Simulation summary

Calculations on Tl2AgSbSe4 in C2 with r2SCAN+rVV10 yield a computed E_gap of 0.74 eV. Calculations on Zr4Fe2Ga5 in P2/m with r2SCAN yield a computed E_gap of 0.00 eV. Calculations on LuNiGe in Pnma with r2SCAN yield a computed E_gap of 0.00 eV. With HSE06, we obtain for Ce3NS3 in Pnma a computed E_gap of 1.32 eV. Calculations on Yb2AlSbO6 in I4/m with HSE06 yield a computed E_gap of 0.56 eV. With HSE06, we obtain for double perovskite LiLa2IrO6 a computed E_gap of 1.59 eV. Calculations on PdSbO4 in Cmmm with HSE06 yield a computed E_gap of 0.00 eV. With HSE06, we obtain for La4CTe2S in P2/m a computed E_gap of 0.00 eV.